the reaction cyclo[CCCHCHCHCH]* → CCHCHCHCHC* on Ru(10-11) by harmonic transition-state theory on r2SCAN+rVV10//rev-vdW-DF2 (remark: the same calculation in rev-vdW-DF2 missed its lab check on barriers) -> 200 °C forward rate constant, log10(k/s⁻¹) 0.1, 300 °C forward rate constant, log10(k/s⁻¹) 2.5, 400 °C forward rate constant, log10(k/s⁻¹) 4.1, lg(k_rev/s⁻¹) at 300 °C -5.2
lone W ad-atom on Rh(100) by transition-state theory on r2SCAN+rVV10 (remark: this method missed its lab check on barriers; the adatom is metastable, as it's lower once it enters or rearranges the surface; the program warned about an electronic state) -> per-path rate constant for hopping in the lowest-barrier direction at 25 °C 3.5e-16 s⁻¹, per-path rate constant for hopping in the lowest-barrier direction at 100 °C 1.4e-10 s⁻¹, per-path rate constant for hopping in the lowest-barrier direction at 250 °C 0.00032 s⁻¹, per-path rate constant for hopping in the lowest-barrier direction at 400 °C 1.1 s⁻¹
InGaZnO4 (space group P2/m), vacancy of Ga, Ga and Zn ordered in rows, charge 0, spin 1/2, about C1 symmetry, nucleus: O with 1 O at 1.32 Å and 2 Zn at 2.11 to 2.15 Å, 1.32 Å from the atom with the most spin by r2SCAN on HSE06 geometries (remark: the state is in doubt) -> e²qQ/h for ¹⁷O -13.9 MHz, Voronoi atomic spin population ρ 0.394 electrons
Al1 N1, magnesium at the aluminum position, charge 0, spin 1/2, about C3v symmetry, nucleus: N with 3 Al at 1.84 to 1.88 Å and 1 Mg at 1.99 Å, 3.33 Å from the atom with the most spin, mean of 3 alike by HSE -> a_iso(¹⁴N) 1.42 MHz, dipolar hyperfine coupling T of ¹⁴N (A∥ = A_iso + 2T) 2.09 MHz, Voronoi atomic spin population ρ 0.038 electrons, N_s↑ − N_s↓ in the atom's PAW sphere 0.001 electrons, p-projected spin magnetization within the atom's PAW sphere 0.028 electrons
dissociation of adsorbed CH3NC(CH3)NC into adsorbed CH2NC(CH3)NC and H on Ni(111) by RPBE//rev-vdW-DF2 (remark: not checked against measurements) -> reaction energy E_rxn, non-interacting separate adsorbates 0.33 eV
O1 Zn1, niobium at the zinc position, charge +3, no free-carrier scattering, averaged over directions by PBEsol (partly with r2SCAN force constants) + T-matrix and Boltzmann transport (remark: the same calculation in r2SCAN missed its lab check on dopants that give free carriers; the defect's scattering is probably a little low; the change in the bonds probably reaches beyond the atoms calculated) -> defect concentration for a 10% reduction in lattice thermal conductivity at 300 K 6.6e+18 cm⁻³, defect concentration for a 50% reduction in lattice thermal conductivity at 300 K 1.1e+20 cm⁻³
SrTiO3 (perovskite, 4 f.u. cell, 1 Zr in place of Ti), (110) film at -2% biaxial strain, space group P1, pseudocubic axes a ≤ b, single domain at 0 K and fixed strain by r2SCAN+rVV10 with PBEsol's Born charges and ε∞ (remark: this method missed its lab check; for one orientation of the dopants; seems to include a switch that may be irreversible; the cell is polar, so this may be a frozen ferroelectric's response; omits the quantum motion that keeps real SrTiO3 non-polar) -> large-signal ε_r (E ⊥ film plane, ±1 MV/cm) 218, electric-field-induced polarisation at 1 MV/cm along the stiffer of the two film-normal directions 5.07 μC cm⁻², out-of-plane W_st at 1 MV/cm (stiffer field polarity) 2.46 J/cm³
α-BeO, oxygen-site vacancy complexed with an oxygen-site vacancy, in its lowest form at each charge by DD-r2SCAN (remark: not checked against measurements) -> donor level (+1/0) above E_v 5.40 eV, pressure coefficient of the (+1/0) transition level relative to the valence band maximum -20 meV/GPa, pressure derivative of the (+1/0) level depth below the conduction-band minimum 71 meV/GPa
As1 In4 P3 (space group P-43m), selenium at the phosphorus position, an ordered alloy by DD-RSH-CAM + a hydrogenic model with r2SCAN's band mass (remark: this method missed its lab check) -> donor level (+1/0) above E_v 1.18 eV, donor ionization energy (+1/0) 0.00 eV
YAl3N4 (space group Cm), Zr on Al's site, an ordered alloy, on the 2a site with 4 N neighbours at a mean 1.95 Å by r²SCAN -> Bader charge on Zr for defect charge state q = +1 2.30 e
antipolar Pbca-ZrO2 with 3.12% of the host cations replaced by calcium and 1.56% of the oxygen sites left vacant to compensate, clamped to the polar phase's (001) plane at +3% biaxial strain, in its own lowest orientation, one quasi-random Zr31CaO63 cell by HSE06 on r2SCAN+rVV10 geometries (remark: not checked against measurements) -> calculated energy gap (counting any defect levels) 5.26 eV
the aqueous equilibrium [In(H2O)6]³⁺ + C6H5N3 ⇌ [In(C6H5N3)(H2O)5]³⁺ + H2O, ligand, in any protonation state: benzotriazole by r2SCAN-D4/SMD//B3LYP-D4 with 12 explicit outer waters (remark: the same calculation in ωB97M-V/SMD missed its lab check; the method's mean absolute error on like measurements is 1.9 log units) -> log10 of the stability constant at 25 °C 0.5
gaseous Sn(Me)3(OH) in the saturated vapor over solid Sn(Me)3(OH), chain structure, space group P21, an ordered model of a disordered crystal by rev-vdW-DF2 (remark: this method missed its lab check on differences between like compounds; melting and decomposition are ignored; this method overstates metal-organics' vapor pressures, on average over tenfold; this functional's sublimation energies depend on the pseudopotentials) -> mole fraction at T(P_vap = 1 Torr) 1
OH-terminated amorphous HfO2 (6.7 OH nm⁻²), reaction O-H* + WF6 → O-WF5* + HF, 1.19 nm² cell, gas at 10 Pa by transition-state theory on ωB97M-V//r2SCAN+rVV10 (remark: not checked against measurements; one patch of a glass that a learned potential made) -> activation energy from the local Arrhenius slope for gaseous product desorption at 250 °C 0.58 eV, log10 of the desorption rate constant of the gaseous product in s⁻¹ at 250 °C 10.6
bare C54-TiSi2(001) slab, reaction Ru(chd)(CO)3 → C9H7O3Ru* + H* (by C-H scission; Ru(chd)(CO)3 = tricarbonyl(1,3-cyclohexadiene)ruthenium), 1.57 nm² cell, gas at 10 Pa by transition-state theory on optB88-vdW//r2SCAN+rVV10 (remark: r2SCAN+rVV10 missed its lab check on sticking probabilities; the slab has a lower form; with estimated vibrations) -> log10 of the reaction probability at 250 °C 0.0
gas-phase reaction Si(CH3)2(N(CH3)2)2 + Si(OCH3)(OSiH3)3 → Si(CH3)2(N(CH3)2)(OSi(OSiH3)3) + N(CH3)3, second reactant: a molecular model of a methoxy group; surface modeled: silica by r2SCAN-D4//ωB97X-D3(BJ) (remark: not checked against measurements) -> ΔH_rxn at 298 K -122.4 kJ/mol
interstitial O in amorphous In-Zn oxide (In:Zn = 2:1), at a site where it rests at charge 0 as a peroxide ion, with O bonded to In at 2.22 Å, In at 2.25 Å, and O bonded to In at 2.22 Å, In at 2.31 Å, Zn at 2.40 Å by HSE06 (relaxed in HSE06) (remark: a learned potential made the glass; not checked against measurements, and a related check on crystals missed; one site in one model) -> effective U parameter (correlation energy) -0.72 eV
oxygen-vacancy–nitrogen complex near the interface of an amorphous HfO2 film on amorphous InGa3Zn2O8, 0.1 Å into the amorphous HfO2 from interface 2 by HISS (remark: one site in one model; the defect moves or rebonds away from this site; a lower structure may be missing; not checked against measurements) -> energy released on binding a free N atom, with the Fermi level at the conduction-band minimum of amorphous InGa3Zn2O8 4.65 eV
ZnEt2 adsorbed on fluorinated α-Al2O3(0001), with 15.3 bridging F per nm², coverage 0.73 per nm², intact by r2SCAN+rVV10 -> closest nonbonded contact between adsorbate Zn and surface F 3.34 Å
the gas-phase dissociative ionization e⁻ + GeMeCl → GeCl⁺ + CH3 + 2 e⁻ by CCSD(T)//ωB97X-D3(BJ) (remark: not checked against measurements) -> reaction threshold energy from thermochemistry at 0 K 10.09 eV
SiO2(0001) (α-quartz) with a surface hydroxyl density of 9.7 nm⁻² in the form of geminal silanols, etch step (*O)SiF3 + HF(g) → *OH + SiF4(g) (HF breaking the last Si-O back bond, with a neighbouring group of the surface as the proton's relay; once the site has reacted with 1 HF), 1.44 nm² cell by r2SCAN+rVV10 -> ZPE correction to the activation energy from the adsorbed state -0.02 eV, ΔZPE of the transition state relative to the separated reactants 0.07 eV, ΔZPE_ads (before reaction) 0.09 eV, zero-point correction to ΔE_r, non-interacting reactants to non-interacting products 0.07 eV
decomposition of adsorbed Ir(acac)3 to adsorbed Ir(acac)2 and adsorbed acetylacetonate on the iridium (111) surface precovered with 5.0 oxygen atoms per square nanometer, 1.61 nm² cell, acac: acetylacetonate by optB88-vdW//rev-vdW-DF2 (remark: the same calculation in rev-vdW-DF2 missed its lab check on clean surfaces' barriers; DFT didn't follow the whole path) -> reaction barrier measured from the adsorbed reactant 1.11 eV
*CH3CH2CH2CH3 → *CH3CH2CH2CH2 + *H on Mo3Si(110) (Si-terminated) by optB88-vdW//rev-vdW-DF2 (remark: the same calculation in rev-vdW-DF2 missed its lab check; the barrier may be too low, as DFT didn't follow the whole path) -> reaction barrier measured from the adsorbed reactant 1.15 eV, transition-state level on the energy profile, with the gas-phase reactant as zero 0.65 eV
zinc-blende AlAs (space group F-43m), F on As's site, charge +2, F relaxed off the site, no free-carrier scattering, 1e20 defects/cm³ by HSE06 (partly with r2SCAN force constants) + T-matrix and Boltzmann transport (remark: the same calculation in r2SCAN missed its lab check on dopants that give free carriers; the defect's scattering is probably a little low) -> average phonon-defect relaxation rate 1/τ at 0.5 THz, force-constant change only 0.079 ns⁻¹, average phonon-defect relaxation rate 1/τ at 1 THz, force-constant change only 1.6 ns⁻¹, average phonon-defect relaxation rate 1/τ at 1.5 THz, force-constant change only 14 ns⁻¹, average phonon-defect relaxation rate 1/τ at 2 THz, force-constant change only 120 ns⁻¹, average phonon-defect relaxation rate 1/τ at 3 THz, force-constant change only 100 ns⁻¹, average phonon-defect relaxation rate 1/τ at 4 THz, force-constant change only 110 ns⁻¹